First-principles data

a (110)-oriented Sc5Ni4Zn surface [P4/mmm, no. 123] (t_film = 4.5 Å) was studied in DFT (PBEsol), where its average DOS within approximately ±0.2 eV of the Fermi level equals 0.895 states/eV per atom.
Within HSE06 hybrid DFT, Y2PTe [P6_3/mmc, no. 194] is found to have an average DOS within approximately ±0.2 eV of the Fermi level of 0.383 states/eV per atom.
Within r2SCAN meta-GGA, the (010) surface of Au2GaTe3 [Cc] (13.1 Å film) is found to have an average DOS within approximately ±0.2 eV of the Fermi level of 0.498 states/eV per atom.
A (001) surface slab of ScPdIn2 (ca. 11 Å thick, in the ordered crystal's own setting, outermost In sites occupied by Al) was studied in optB88-vdW, where its average DOS within approximately ±0.2 eV of the Fermi level equals 0.646 states/eV per atom.
Within DFT (PBEsol), a (100)-oriented TiMo surface [Pmmn, no. 59] (t_film = 8.9 Å) is found to have an average DOS within approximately ±0.2 eV of the Fermi level of 1.437 states/eV per atom.
a (100)-oriented Ni5Al3 surface [Pbam, no. 55] (t_film = 9.9 Å) was studied in HSE06 hybrid DFT, where its average DOS within approximately ±0.2 eV of the Fermi level equals 0.396 states/eV per atom.
Within DFT (PBEsol), a (100)-oriented LaPdNiSb2 surface [P4/nmm, no. 129] (t_film = 4.6 Å) is found to have an average DOS within approximately ±0.2 eV of the Fermi level of 0.554 states/eV per atom.
Within HSE12s, Ru2Co2NiAl5 [Amm2, no. 38] is found to have an average DOS within approximately ±0.2 eV of the Fermi level of 0.258 states/eV per atom, a spin polarization around the Fermi energy of 0.51 % and a largest local spin magnetic moment μ_spin of 1.720 μ_B.